DFT results

DFT (r2SCAN) gives the (111) surface of CsCl-type AgMg (terminated by half a layer of Ag over Mg) a work function of 3.78 eV.
r2SCAN+rVV10 gives monoclinic B2TeO5 (C2/c, No. 15) an energy per unit area required to peel a layer from the bulk of 16.2 meV/Å², an exfoliation energy of 46 meV atom⁻¹ and a single-layer ionisation potential of 7.72 eV.
r2SCAN+rVV10 predicts that trigonal BaS2H2 (P-3m1, No. 164) has an energy per unit area required to peel a layer from the bulk of 12.1 meV/Å², an exfoliation energy of 51 meV atom⁻¹, a single-layer ionisation potential of 5.52 eV and a monolayer electron affinity χ of 1.17 eV.
r2SCAN with HSE06 band edges predicts that S_i in trigonal Ca3SeS2 (P-3m1, No. 164) (Δμ at the growth limit of lowest defect ΔH_f) (remark: further charges may be stable) has a formation energy (E_F = E_g/2) of 1.94 eV.
r2SCAN+rVV10 gives BiAsSe3 (R3m) an out-of-plane distance between a layer's outermost nuclei of 6.76 Å, a monolayer strain on release from the crystal of -0.4 %, a repeat distance per layer in the bulk of 9.59 Å and a closest interlayer contact distance of 3.66 Å.
r2SCAN with HSE06 band edges gives N_O in monoclinic InLi4AsO6 (C2, No. 5) (crystallographic site 4c, frac. coords. [0.22, 0.3, 0.73]) a FWHM at 300 K of the luminescence from electron capture by a centre of charge 0 of 0.76 eV.
r2SCAN+rVV10 with HSE06 band edges gives Fe on Cd's site in Ag2CdSiSe4 (I-42m) (in the growth that favours it most) a formation energy E_f of the defect with charge +1 for a Fermi level at the top of the valence band of 0.02 eV, a formation energy E_f of the defect with charge 0 for a Fermi level at the top of the valence band of 0.20 eV and a formation energy E_f of the defect with charge -1 for a Fermi level at the top of the valence band of 2.06 eV.
r2SCAN+rVV10 gives the (012) surface of orthorhombic AuCsTe (Pmma, No. 51) (terminated by Te over Cs, from the bulk band edges) a CBM depth below vacuum of 2.99 eV.
r2SCAN with HSE06 band edges gives V_P in monoclinic MgSiAsP (Cc, No. 9) (remark: further charges may be stable) a ZPL energy for hole capture by the 0 charge state of 0.94 eV, a structural relaxation energy after a defect of charge 0 captures a hole of 0.25 eV, an average phonon energy ⟨ħω⟩ for hole trapping at a defect of charge 0 of 26 meV, a lower bound to the Huang-Rhys S factor for hole capture at a centre in charge state 0 of 9.6, a classical hole capture barrier (q = 0) of 0.47 eV and a PL peak position for radiative hole capture by the 0 charge state of 0.69 eV.
DFT (r2SCAN) gives the (010) surface of orthorhombic CdSO4 (Cmcm, No. 63) (terminated by 2 O over S, from the bulk band edges) a VBM depth below vacuum of 8.62 eV.
r2SCAN with HSE06 band edges gives N_O in triclinic ZrHfO4 (P-1, No. 2) (2i position, fractional coordinates 0.43, 0.17, 0.34) (remark: further charges may be stable) a zero-phonon energy for electron capture at a centre of charge 0 of 3.34 eV, a reorganization energy for electron capture by the q = 0 defect of 1.17 eV, an average phonon energy for electron capture in charge state 0 of 52 meV, a lower-bound estimate of the Huang–Rhys parameter S for electron trapping in charge state 0 of 22.4, a classical electron capture barrier ΔE_b (initial charge 0) of 1.00 eV and a peak emission energy E_em for electron capture at charge 0 (if radiative) of 2.17 eV.
r2SCAN+rVV10 gives the (100) surface of monoclinic PuRb2O2Cl4 (C2/m, No. 12) (terminated by Rb over O, from the bulk band edges) a CBM depth below vacuum of 5.07 eV.
DFT (r2SCAN) predicts that the (10-10) surface of hexagonal CuY3GeS7 (P63, No. 173) (terminated by S over S and Y, from the bulk band edges) has a CBM depth below vacuum of 3.68 eV.
r2SCAN+rVV10 with HSE06 band edges predicts that Co_Pb in rock-salt PbTe has an ε(0/-1) − E_v of 0.83 eV and an E_c − ε(0/-1) of 0.32 eV.
hybrid DFT (HSE06) predicts that the In_Sn-H_i associate in rutile SnO2 has an E_b (E_F at the VBM, positive means attraction) of 0.09 eV, an E_b (E_F at midgap, positive means attraction) of 0.63 eV, an E_b (E_F at the CBM, positive means attraction) of 0.63 eV and an E_b (neutral defects, positive means attraction) of 2.94 eV.
DFT (r2SCAN) predicts that the (101) surface of ZnMnHfS4 (Imma) (ending in half a plane of Mn over Zn) has an isotropic part of the surface stress tensor (positive for tension) of -0.3 N/m.
r2SCAN with HSE06 band edges predicts that Al_Zn in tetragonal ZnBeSi2P4 (I-4, No. 82) has an ε(+1/0) − E_v of 1.92 eV and an E_c − ε(+1/0) of 0.05 eV.
r2SCAN+rVV10 predicts that the (010) surface of monoclinic Zn2CdSe3 (Cc, No. 9) (terminated by CdZnSe over Se) has an isotropic part of the surface stress tensor (positive for tension) of 0.2 N/m.
r2SCAN+rVV10 predicts that monoclinic Ti2BiSe6 (C2/m, No. 12) has an out-of-plane distance between a layer's outermost nuclei of 3.31 Å, a repeat distance per layer in the bulk of 6.12 Å and a closest interlayer contact distance of 3.16 Å.
r2SCAN+rVV10 gives the (100) surface of monoclinic C2H5AgN2O5 (P21/c, No. 14) (terminated by H (out of CH2) over H, H, C, N, O, CH (out of CH2) and H) a γ_surf of 0.50 J/m^2.
hybrid DFT (HSE06) gives the (100) surface of monoclinic Sm2SCl4 (C2/c, No. 15) (terminated by Cl over Sm, from the bulk band edges) (remark: 4f levels left out) a VBM depth below vacuum of 8.30 eV.
r2SCAN+rVV10 predicts that the (0001) surface of rhombohedral Au3CuTe2 (R-3m, No. 166) (terminated by half a layer of Cu over Te, from the bulk band edges) has a CBM depth below vacuum of 4.01 eV.
DFT (r2SCAN) gives the dilute limit of Mg doping in B82-AlZr2 (P63/mmc, No. 194) (remark: it replaces Zr) an enthalpy of solution at saturation of 0.26 eV and a solute relaxation volume of -2.1 Å³ per solute atom.
DFT (r2SCAN) predicts that Al/Mg site exchange in monoclinic Al22Mg7O40 (Cm, No. 8) (charge: 0) has an energy cost of swapping two nearby atoms of -0.95 eV.
hybrid DFT (HSE06) gives Si_Ge in Ge (remark: shallow levels aren't counted) an equilibrium charge state over the whole gap of 0 e.
DFT (r2SCAN) predicts that the (0001) surface of hexagonal Al6B5O15F3 (P63/m, No. 176) (terminated by BO3 over 3 Al, from the bulk band edges) has a VBM depth below vacuum of 8.37 eV.
DFT (r2SCAN) predicts that the (001) surface of orthorhombic In4PdCe (Cmcm, No. 63) (terminated by In over In and CePdIn) has a work function of 4.18 eV.
r2SCAN+U predicts that the (011) surface of orthorhombic MoScO4 (Pbcn, No. 60) (terminated by O over O and 2 O) has a Mo magnetic moment (topmost sites, within atomic spheres) of 0.43 Bohr magnetons.
r2SCAN+rVV10 predicts that monoclinic NpCdCl6 (C2/m, No. 12) has a formation energy of -1.88 eV atom⁻¹.
DFT (r2SCAN) gives the (103) surface of tetragonal Sn3La6O2 (I4/mmm, No. 139) (terminated by Sn over 2 La) an isotropic part of the surface stress tensor (positive for tension) of 1.2 N/m.
DD-RSH-CAM gives V_N in monoclinic Al7BN8 (Cm, No. 8) (2a position with (x, y, z) = (0.42, 0, 0.67)) a FWHM at 300 K of the luminescence from electron capture by a centre of charge +2 of 0.70 eV.
DFT (r2SCAN) predicts that the (1-12) surface of triclinic CuZr6O (P-1, No. 2) (terminated by Zr over Zr4CuO) has an outward shift δz of outer Zr atoms with respect to mid-slab of -0.01 Å.